crystal & case & theory & remark & result \\
\hline
A15 Mo$_{3}$Ge & r2SCAN lattice parameters and atomic positions & HSE06 + Boltzmann transport with a constant relaxation time & the same calculation in r2SCAN missed its lab check on Hall coefficients for a constant mean free path; the mean Hall coefficient's sign depends on the scattering that is assumed & ordinary Hall coefficient for ω$_{cτ}$ ≪ 1 at 295 K (R$_{H}$ < 0 for electrons) 0.621 ×10⁻¹⁰ m³/C \\
the reaction CH3CHO* → CH3CO* + H* on Cu(111) & - & rev-vdW-DF2 & - & length of the breaking C-H bond in the transition state 1.55 angstrom; magnitude of the imaginary frequency at the transition state in the rigid-slab approximation 891 cm⁻¹; q$_{Bader}$(ads) at the TS -0.34 e; ZPVE correction to the forward barrier height -0.17 eV \\
amorphous indium gallium zinc oxide with an atomic ratio of In:Ga:Zn = 2:3:1 & O atom (bonded to 2 Ga and 1 Zn; 3.23 Å from the defect) at interstitial H (charge -1; as a hydroxyl; nearest metals Ga at 2.3 Å, Ga at 2.4 Å, Ga at 2.5 Å, In at 2.5 Å and In at 2.8 Å) & r2SCAN & such values missed their lab check; a learned potential made the glass; it may ionize in a larger cell; metals trap two of the electrons, and in HSE06 such forms are almost never as stable as charge +1 & C_Q (e²qQ/h) of ¹⁷O 5.43 MHz; asymmetry parameter of the nuclear quadrupole interaction 0.40 \\
the reaction CH3CH2C(O)CHCCHCH* + O* → CH3CH2C(O)CHCCHC* + OH* on Ir(211) & - & harmonic transition-state theory on optB88-vdW//rev-vdW-DF2 & the same calculation in rev-vdW-DF2 missed its lab check on barriers & 200 °C forward rate constant per site at unit coverages, log10(k/s⁻¹) -5.2; 300 °C forward rate constant per site at unit coverages, log10(k/s⁻¹) -2.1; 400 °C forward rate constant per site at unit coverages, log10(k/s⁻¹) 0.2; log10 k$_{b}$ (s⁻¹ per site, unit coverages) at 300 °C -1.1 \\